Calculated properties

Q: What does DFT (PBEsol) give for KAlSTe (I2$_{1}$2$_{1}$2$_{1}$)?
A: The G$_{Hill}$ is 10.94 GPa, the E$_{VRH}$ is 28.70 GPa, the polycrystalline Poisson's ratio ν (Hill average) is 0.311, the longitudinal sound speed in the polycrystalline material is 3.590 km/s, the transverse elastic wave velocity in the polycrystal is 1.879 km/s and the θ$_{D}$ from elastic constants is 200.9 K.

Q: What does MACE-MPA-0 (machine-learned potential) give for LaRhGeO (P4/nmm)?
A: The G$_{Hill}$ is 47.48 GPa, the E$_{VRH}$ is 124.3 GPa, the C$_{11}$ is 186.8 GPa, the C$_{12}$ is 90.27 GPa, the C$_{13}$ is 73.76 GPa and the C$_{33}$ is 140.3 GPa.

Task: estimate the DFT (PBEsol) result for CoNi$_{4}$Ag$_{3}$ (Cmmm).
Answer: G$_{Hill}$ 61.20 GPa, E$_{VRH}$ 164.2 GPa, maximum zone-centre vibrational frequency of the computational cell 255.7 cm^-1, polycrystalline Poisson's ratio ν (Hill average) 0.341, longitudinal sound speed in the polycrystalline material 5.030 km/s and transverse elastic wave velocity in the polycrystal 2.469 km/s

Task: estimate the DFT (PBEsol) result for MgAs$_{3}$P (Pc).
Answer: G$_{Hill}$ 28.10 GPa, E$_{VRH}$ 71.23 GPa, maximum zone-centre vibrational frequency of the computational cell 373.4 cm^-1, mixing enthalpy with respect to P21/c MgP$_{4}$ and P21/c MgAs$_{4}$ 21.77 meV/atom, polycrystalline Poisson's ratio ν (Hill average) 0.267 and longitudinal sound speed in the polycrystalline material 4.588 km/s

Q: What does PET-OMat-S (machine-learned potential) give for SrBeSbH (P3m1)?
A: The G$_{Hill}$ is 36.76 GPa, the E$_{VRH}$ is 88.46 GPa, the C$_{11}$ is 113.1 GPa, the C$_{12}$ is 28.22 GPa, the C$_{13}$ is 23.02 GPa and the C$_{33}$ is 79.45 GPa.

Q: What does MACE-MPA-0 (machine-learned potential) give for ordered TaTe$_{2.5}$Se$_{1.5}$ (Pm)?
A: The G$_{Hill}$ is 24.12 GPa, the E$_{VRH}$ is 58.62 GPa, the maximum zone-centre vibrational frequency of the computational cell is 183.1 cm^-1, the mixing enthalpy with respect to P4/mcc TaTe$_{4}$ and P4/mcc TaSe$_{4}$ is 16.82 meV/atom, the polycrystalline Poisson's ratio ν (Hill average) is 0.215 and the longitudinal sound speed in the polycrystalline material is 2.970 km/s.

Q: What does PET-OMat-S (machine-learned potential) give for Zn$_{4}$SeTe$_{2}$S (Cm)?
A: The G$_{Hill}$ is 25.06 GPa, the E$_{VRH}$ is 64.51 GPa, the maximum zone-centre vibrational frequency of the computational cell is 266.6 cm^-1, the mixing enthalpy with respect to Cm Zn$_{4}$SeTe$_{3}$ and Cm Zn$_{4}$SeS$_{3}$ is 30.40 meV/atom, the polycrystalline Poisson's ratio ν (Hill average) is 0.287 and the longitudinal sound speed in the polycrystalline material is 4.063 km/s.

Q: What does SevenNet-l3i5 (machine-learned potential) give for Mn$_{3}$CuO$_{4}$ (Fmmm)?
A: The G$_{Hill}$ is 17.64 GPa, the E$_{VRH}$ is 49.83 GPa, the maximum zone-centre vibrational frequency of the computational cell is 452.2 cm^-1, the polycrystalline Poisson's ratio ν (Hill average) is 0.412, the longitudinal sound speed in the polycrystalline material is 4.949 km/s and the transverse elastic wave velocity in the polycrystal is 1.914 km/s.

Q: What does r2SCAN meta-GGA give for MgCd$_{2}$ZnS$_{3}$Te (Pm)?
A: The G$_{Hill}$ is 19.29 GPa, the E$_{VRH}$ is 52.01 GPa, the maximum zone-centre vibrational frequency of the computational cell is 329.7 cm^-1, the polycrystalline Poisson's ratio ν (Hill average) is 0.348, the longitudinal sound speed in the polycrystalline material is 4.333 km/s and the transverse elastic wave velocity in the polycrystal is 2.093 km/s.

Q: What does PET-OMat-S (machine-learned potential) give for Mn6Fe4CoGe (Amm2)?
A: The G$_{Hill}$ is 79.34 GPa, the E$_{VRH}$ is 205.3 GPa, the maximum zone-centre vibrational frequency of the computational cell is 309.3 cm^-1, the mixing enthalpy with respect to Cmmm Mn$_{6}$Co$_{5}$Ge and Cmmm Mn$_{6}$Fe$_{5}$Ge is 0.063 meV/atom, the polycrystalline Poisson's ratio ν (Hill average) is 0.294 and the longitudinal sound speed in the polycrystalline material is 5.775 km/s.

Task: estimate the PET-OMAD-S (machine-learned potential) result for Ga$_{4}$AlIn$_{3}$As$_{4}$Sb$_{4}$ (Cm).
Answer: G$_{Hill}$ 20.05 GPa, E$_{VRH}$ 52.50 GPa, maximum zone-centre vibrational frequency of the computational cell 325.6 cm^-1, mixing enthalpy with respect to P2/m GaAlAsSb and P2/m GaInAsSb 0.688 meV/atom, polycrystalline Poisson's ratio ν (Hill average) 0.309 and Vickers hardness H$_{V}$ from an empirical formula 3.027 GPa

Q: What does HSE06 hybrid DFT give for RhAsTe (P2$_{1}$3)?
A: The G$_{Hill}$ is 90.19 GPa, the E$_{VRH}$ is 221.8 GPa, the C$_{11}$ is 292.8 GPa, the C$_{12}$ is 58.54 GPa, the C$_{44}$ is 75.64 GPa and the polycrystalline Poisson's ratio ν (Hill average) is 0.230.